Pb5S2Se2Te (space group C2/m), -2.25% uniaxial strain along [010] by DFT-PBEsol (remark: doubtful: the gap is so narrow that the bands may be crossed or inverted) => calculated E_gap 0.05 eV
Zr₂PtSiGe (space group I4/m), on the lattice of Ti2PtSiGe by HSEsol => calculated E_gap 0.00 eV
Pb5MgSe3Te3 (space group P3m1), -4.5% biaxial strain in the (11-20) plane by DFT (LDA) (remark: doubtful: the gap is so narrow that the bands may be crossed or inverted) => calculated E_gap 0.08 eV
Ag₃TlHfS₄ (space group P-43m) by BLYP => calculated E_gap 1.84 eV
C₆N₄ (space group P2₁/c), -0.8% biaxial strain in the (010) plane by DD-RSH-CAM => calculated E_gap 4.44 eV
C₆H₂₁AlN₃P (space group Cc) by HISS => calculated E_gap 6.37 eV
AlIn₅P₆ (space group P31m) by DFT-HSE06 => calculated E_gap 1.85 eV
Ni₅Si (space group P-62m), +2.25% uniaxial strain along [11-20] by vdW-DF3-opt2 => calculated E_gap 0.00 eV
Cd₇Se₃Te₄ (space group R3m), +2.4% shear strain between [1-100] and [0001] by DFT-HSE06 => calculated E_gap 1.02 eV
NaCuIn₂Se₄ (space group I-42m) by HSEsol => calculated E_gap 0.97 eV
4H-Ge, +1% uniaxial strain along [0001] by HSEsol => calculated E_gap 0.62 eV
SrLa2PbO6 (space group R-3) by DFT-HSE06 => calculated E_gap 3.97 eV